## α-cristobalite SiO2(101) with 4.9 single silanols per nm², O atom (in C4H12NOSi; bonded to C and Si; accepting an H bond from O) of the adsorbed product of the step O-SiMe2(NMe2)* + N2O → O-SiMe(NMe2)(OMe)* + N2 (earlier: SiMe2(NMe2)2 binds at O-H and loses NMe2 as HNMe2), coverage 0.61 per nm²
r2SCAN+rVV10 results
remark: the product may have lower forms
bond length O-C: 1.44 Å
bond length O-Si: 1.65 Å
hydrogen-bond length from H to its acceptor (accepted from O): 1.92 Å
height above the adsorbate-free surface's top heavy atom: 1.3 Å

## (111)-oriented CoSi2 with a bare surface ending in the atomic planes Si, Co, Si, O atom (bonded to C and Si) of intact adsorbed Si(OEt)4, θ = 0.91 nm⁻²
r2SCAN+rVV10 results
bond length O-C: 1.42 Å
bond length O-Si: 1.67 Å
height above the adsorbate-free surface's top heavy atom: 3.4 Å

## hydroxylated α-Al2O3(0001) surface with 15.3 bridging OH groups per nm², O atom (in C4H10AlO; bonded to C and Al; accepting an H bond from O) of the adsorbed product of the step O-H* + AlMe2(OiPr) → O-AlMe(OiPr)* + CH4, θ = 0.73 nm⁻²
r2SCAN+rVV10 results
remark: the product may have lower forms
bond length O-C: 1.41 Å
bond length O-Al: 1.80 Å
hydrogen-bond length from H to its acceptor (accepted from O): 1.64 Å
height above the adsorbate-free surface's top heavy atom: 2.1 Å

## clean Ir(111), O atom (bonded to C) of intact adsorbed CoCp(CO)2, θ = 0.98 nm⁻²
r2SCAN+rVV10 results
remark: partly dissociated, with a bond stretched by over 18%; at best metastable, as a reacted form is lower
bond length O-C: 1.17 Å
height above the adsorbate-free surface's top heavy atom: 2.9 Å